HSE06 gives the (1 0 0) surface of tetragonal FeIr₂Ni [I-4m2] (thickness t = 7.3 Å) (remark: doubtful: it includes the strain energy of another functional's geometry) a surface energy of 2.4 J/m2.
r2SCAN-L predicts that a Ge substitutional on As in tetragonal Ag₂ZnAsS₄ [I-4] (1/4 substitution) (remark: doubtful: it includes the strain energy of another functional's geometry) has a substitution energy of -1.8 eV.
PET-OMat-S (machine-learned potential) predicts that tetragonal ScPd₇As₂ [I4/mmm] has an elastic constant C44 of 54.27 GPa, a Poisson's ratio (Hill average) of 0.358, a longitudinal speed of sound in a polycrystal of 4.537 km/s, a transverse speed of sound in a polycrystal of 2.134 km/s and an elastic Debye temperature of 279.6 K.
r2SCAN gives a neutral Li vacancy (6-fold site) in K2Li3I5 [C2/m] (30-atom cell) (remark: doubtful: the moment doesn't fit the electron count, so bands are partly filled on this k-mesh) a calculated widest gap near the Fermi level of 4.625 eV and a calculated gap between filled and empty levels of 0.000 eV.
rVV10 gives a neutral vacancy on the Se sublattice (site 1 of 4) in monoclinic W₃SnS₄Se₄ [Pm] (24-atom host supercell, chemical potentials taken from the elemental phases) a defect formation energy of 0.4 eV.
N12-SX predicts that the (0 1 0) surface of monoclinic MgMnBi₂S₄Cl₂ [C2/m] (thickness t = 7.7 Å) (remark: not the ground state) has an ionization energy of 5.9 eV.
r2SCAN+rVV10 gives a neutral vacancy on the Te sublattice (next to 3 Cd and 3 Pb) in trigonal Pb₂CdTe₃ [P-3m1] (24-atom host supercell, chemical potentials taken from the elemental phases) a defect formation energy of 2.3 eV.
HSE06 gives monoclinic Co₉PdB₄P₂ [C2/m] (far configuration) a density of states within about 0.4 eV of the Fermi level of 0.189 states/eV per atom, a spin polarisation near the Fermi level of 18.75 %, a net spin moment of the cell of 22 μB and a largest spin moment on one atom of 1.406 μB.
SCAN+rVV10 predicts that a F substitutional on O (next to 1 Cr) in orthorhombic In₂CrTeO₈ [Cmmm] (1/16 substitution) has a calculated widest gap near the Fermi level of 0.663 eV and a calculated gap between filled and empty levels of 0.265 eV.
HISS gives Li substituting for Zn (5-fold site) in Ca2Pt4Zn3Sn [P-4m2] (1 in 12) a density of states within about 0.4 eV of the Fermi level of 0.303 states/eV per atom.
HSE06 gives cubic WZn₆ [Fm-3m] (remark: doubtful) a density of states within about 0.4 eV of the Fermi level of 0.421 states/eV per atom.
PBEsol gives a Se substitutional on P in triclinic Hf₂NiP [P-1] (1/8 substitution) a substitution energy of 0.9 eV.
HSE06 predicts that the (1 0 0) surface of tetragonal Li₂RaSiS₄ [I-42m] (thickness t = 13.2 Å) has an ionization energy of 6.5 eV.
TM gives a Li substitutional on Al in trigonal Co₂AlSi₂ [P-3m1] (16.7% Li substitution) a density of states within about 0.4 eV of the Fermi level of 0.431 states/eV per atom.
PBEsol gives a Cd substitutional on Cu in C16 Al₂Cu (12.5% Cd substitution) a density of states within about 0.4 eV of the Fermi level of 0.330 states/eV per atom.
HSEsol gives a neutral Ti-on-P antisite in Ti5P3 [P63/mcm] (32-atom cell) a density of states within about 0.4 eV of the Fermi level of 0.560 states/eV per atom.
PBEsol gives the (1 0 0) surface of tetragonal EuAu₂Ge₂ [I4/mmm] (thickness t = 6.6 Å) a net moment of 1.4 μB/atom.
r2SCAN+D3(BJ) gives TiSnPt2Se8 [P3m1] a density of states within about 0.4 eV of the Fermi level of 0.189 states/eV per atom.
HSEsol gives the (001) surface of TaNi6Cu5 [P2/m] (6.1 Å film) (remark: doubtful) a density of states within about 0.2 eV of the Fermi level of 0.384 states/eV per atom.
SOGGA predicts that orthorhombic Fe₆B₂Si [Immm] has a density of states within about 0.4 eV of the Fermi level of 0.910 states/eV per atom, a spin polarisation near the Fermi level of -32.26 % and a largest spin moment on one atom of 2.032 μB.
PBEsol gives a Ga substitutional on Zn in tetragonal MgZnS₂ [P-4m2] (1/8 substitution) a net spin moment of the cell of 0.926 μB and a largest spin moment on one atom of 0.225 μB.
r2SCAN gives Ba4GeTeI2 [P2/m] a volume of 45 Å³/atom.
PBEsol gives a neutral Se vacancy (next to 3 Ca, 1 Mn and 2 Sn) in Ca2MnSnSe4 [P2/m] (32-atom cell) (remark: doubtful: the moment doesn't fit the electron count, so bands are partly filled on this k-mesh) a net spin moment of the cell of 19.83 μB and a largest spin moment on one atom of 4.440 μB.
HISS predicts that the (1 1 0) surface of tetragonal V₅Cr₄Zn [P4/mmm] (thickness t = 4.1 Å) (remark: doubtful: it includes the strain energy of another functional's geometry) has a surface energy of 3.0 J/m2.
r2SCAN gives a neutral vacancy on the Ti sublattice in hexagonal TiAl₃ [P6₃/mmc] (48 atoms/cell) a mean outward shift of the defect site's first shell of neighbours of -0.046 Å and a largest shift of a host atom of 0.053 Å.
r2SCAN gives a La substitutional on Hf in tetragonal HfNi₂Si₂ [I4/mmm] (1/5 substitution) a substitution energy of 0.7 eV.
PET-OMat-S (machine-learned potential) gives tetragonal Ir₄Co [I4/m] a volume of 14 Å³/atom.
PBEsol gives the (10-10) surface of hexagonal Ca₃PdAl₃Ge₂ [P-62m] (thickness t = 12.0 Å) a density of states within about 0.2 eV of the Fermi level of 0.544 states/eV per atom.
r2SCAN gives the (0 1 0) surface of monoclinic GaAlTe₃ [Cc] (thickness t = 18.9 Å) an ionization energy of 5.2 eV.
PET-MAD-S 1.6 (machine-learned potential) predicts that a neutral vacancy on the Se sublattice (site 3 of 3) in orthorhombic Pb₈Se₃Te₅ [Pmm2] (32-atom host supercell, chemical potentials taken from the elemental phases) has a defect formation energy of 2.8 eV.
HSE06 predicts that a neutral vacancy on the S sublattice (site 4 of 7) in monoclinic CdZn₇S₇Se [Pm] (32-atom host supercell, chemical potentials taken from the elemental phases) has a defect formation energy of 3.9 eV.
r2SCAN predicts that the (1 0 0) surface of tetragonal Na₃GaI₄ [I4/mmm] (thickness t = 12.8 Å) has a calculated band gap of 2.9 eV.